At the r2SCAN level, Sc8P3Te4Se in R-3m, rhombohedral shows an absorption cross section per particle volume (C_abs/V) for a small sphere immersed in water, 400 to 700 nm of 13 μm²/μm³ and an absorption cross section per particle volume (C_abs/V) for a small sphere immersed in water, 700 to 1350 nm of 10 μm²/μm³.
At the r2SCAN level, RuAl5 in P-62m shows an absorption cross section per particle volume (C_abs/V) for a small sphere immersed in water, 400 to 700 nm of 6.3 μm²/μm³ and an absorption cross section per particle volume (C_abs/V) for a small sphere immersed in water, 700 to 1350 nm of 2.2 μm²/μm³.
According to r2SCAN, Al5Ni2Mn in I4/mmm, tetragonal has an absorption cross section per particle volume (C_abs/V) for a small sphere immersed in water, 400 to 700 nm of 13 μm²/μm³ and an absorption cross section per particle volume (C_abs/V) for a small sphere immersed in water, 700 to 1350 nm of 4.5 μm²/μm³.
According to r2SCAN, HfFeCoB2 in I-4m2 has an absorption cross section per particle volume (C_abs/V) for a small sphere immersed in water, 400 to 700 nm of 15 μm²/μm³ and an absorption cross section per particle volume (C_abs/V) for a small sphere immersed in water, 700 to 1350 nm of 4.7 μm²/μm³.
According to r2SCAN, ScRuSi in P-62m has an absorption cross section per particle volume (C_abs/V) for a small sphere immersed in water, 400 to 700 nm of 11 μm²/μm³ and an absorption cross section per particle volume (C_abs/V) for a small sphere immersed in water, 700 to 1350 nm of 2.5 μm²/μm³.
According to r2SCAN, AuLaGe in P6_3mc, hexagonal has an absorption cross section per particle volume (C_abs/V) for a small sphere immersed in water, 400 to 700 nm of 16 μm²/μm³ and an absorption cross section per particle volume (C_abs/V) for a small sphere immersed in water, 700 to 1350 nm of 3.3 μm²/μm³.
At the r2SCAN level, Ir5Sc2B4 in Fmmm, orthorhombic shows an absorption cross section per particle volume (C_abs/V) for a small sphere immersed in water, 400 to 700 nm of 12 μm²/μm³ and an absorption cross section per particle volume (C_abs/V) for a small sphere immersed in water, 700 to 1350 nm of 4.1 μm²/μm³.
At the r2SCAN level, Ba8RhPd2Pt in Cmmm shows an absorption cross section per particle volume (C_abs/V) for a small sphere immersed in water, 400 to 700 nm of 29 μm²/μm³ and an absorption cross section per particle volume (C_abs/V) for a small sphere immersed in water, 700 to 1350 nm of 7.6 μm²/μm³.
According to r2SCAN, PtIr2Hf in P4/mmm, tetragonal has an absorption cross section per particle volume (C_abs/V) for a small sphere immersed in water, 400 to 700 nm of 8.2 μm²/μm³ and an absorption cross section per particle volume (C_abs/V) for a small sphere immersed in water, 700 to 1350 nm of 4.6 μm²/μm³.
According to r2SCAN, cuprous selenide in P42_12, tetragonal has an absorption cross section per particle volume (C_abs/V) for a small sphere immersed in water, 400 to 700 nm of 8.8 μm²/μm³ and an absorption cross section per particle volume (C_abs/V) for a small sphere immersed in water, 700 to 1350 nm of 4.3 μm²/μm³.
At the r2SCAN level, Al2Au2Mg2Ca in R-3m, rhombohedral shows an absorption cross section per particle volume (C_abs/V) for a small sphere immersed in water, 400 to 700 nm of 26 μm²/μm³ and an absorption cross section per particle volume (C_abs/V) for a small sphere immersed in water, 700 to 1350 nm of 5.4 μm²/μm³.
At the r2SCAN level, TmNiAl in P-62m shows an absorption cross section per particle volume (C_abs/V) for a small sphere immersed in water, 400 to 700 nm of 15 μm²/μm³ and an absorption cross section per particle volume (C_abs/V) for a small sphere immersed in water, 700 to 1350 nm of 7.0 μm²/μm³.